Ir2PdZn6 (P-31m) by r2SCAN => reflectivity at 450 nm 44 %, reflectivity at 550 nm 55 %, reflectivity at 633 nm 57 %, reflectivity at 650 nm 58 %